Calculated properties

1. CGa2S (P3m1): DFT-LDA atomic volume 15.4 A^3/atom
2. KNbS3 (R3m), uniaxial [0001] strain of +1.5%: HSE06@PBE theoretical band gap 1.49 eV
3. Ge2Th3 (P4/mbm): rev-vdW-DF2 DOS near E_F (about ±0.2 eV) 0.899 states/eV per atom
4. HfSi4Ti2W (Pm), ε = +1.6% along [100], all other strain components zero: DFT (PBEsol) ⟨d_NN⟩ 2.502 angstrom, minimum first-shell distance around Si 2.412 angstrom, largest Si–ligand distance in the first coordination shell 2.836 angstrom
5. Ba2NF (P-3m1), +4.5% biaxial strain in the (0001) plane: DFT (PBE) electron effective mass m* 0.31 m_e
6. O15Pb5Ti2Zr3 (R3m), biaxial ε_∥ = -1.2%, (0001) plane: DFT-LDA theoretical band gap 2.65 eV
7. Pb2ZnSeTe2 (P3m1): optB88-vdW electron effective mass m* 0.19 m_e
8. GeO6SiZr (P2): DFT-LDA (remark: doubtful) hole effective mass (harmonic mean over directions) 2.622 m_e